DFT results

XA-type Fe2CoSi, neutral Si monovacancy, 32-atom supercell, referenced to the pure elements; DFT (PBEsol); formation energy: 3.87 eV
SrZn3Ga9 (P-1), neutral Ga monovacancy (next to 8 Ga, 2 Sr and 2 Zn), 26-atom supercell, referenced to the pure elements; DFT (r2SCAN) (remark: doubtful: it includes the strain energy of another functional's geometry); formation energy: 0.04 eV
MgZn3Si2O8 (Imm2), neutral Si-on-Zn antisite (4-fold site), 28-atom cell, from the pure elements; r²SCAN+rVV10; formation energy: 2.93 eV
W5MoAl2 (P-4m2), neutral Al vacancy, 32-atom cell, from the pure elements; BEEF-vdW (remark: doubtful: it includes the strain energy of another functional's geometry); formation energy: 3.61 eV
HfMoSb (I4/mmm), neutral Hf-on-Mo antisite defect, 30-atom supercell, referenced to the pure elements; DFT (PBEsol); formation energy: 0.25 eV
NaLa2IrO6 (P21/c), neutral O vacancy (site 3 of 3), 40-atom cell, from the pure elements; MACE-MPA-0 (machine-learned potential); formation energy: 3.24 eV
Mg2Pt9Ga (P4/mmm), neutral Pt monovacancy (site 4 of 4), 24-atom supercell, referenced to the pure elements; DFT (r2SCAN); formation energy: 1.17 eV
Cd2HgZn3S6 (P3m1), neutral Hg-on-Zn antisite defect (site 2 of 3), 36-atom supercell, referenced to the pure elements; BEEF-vdW (remark: doubtful: it includes the strain energy of another functional's geometry); formation energy: 1.78 eV
Ga8P2As3Sb3 (Pm), neutral Ga-on-P antisite defect (site 1 of 2), 32-atom supercell, referenced to the pure elements; hybrid DFT (HSE06) (remark: doubtful: it includes the strain energy of another functional's geometry); formation energy: 2.04 eV
Sr3Rh2Cu (R-3c), neutral Cu interstitial, 24-atom supercell, referenced to the pure elements; GAM (remark: doubtful: it includes the strain energy of another functional's geometry); formation energy: 0.30 eV
Ga5AlAs3Sb3 (P3m1), neutral As-on-Ga antisite defect (site 3 of 5), 48-atom supercell, referenced to the pure elements; vdW-DF3-opt2 (remark: doubtful: it includes the strain energy of another functional's geometry); formation energy: 1.45 eV
Co3Zn (P-6m2), neutral Co monovacancy (next to 9 Co and 3 Zn), 36-atom cell, Zn-rich growth conditions; r²SCAN+rVV10; formation energy: 1.75 eV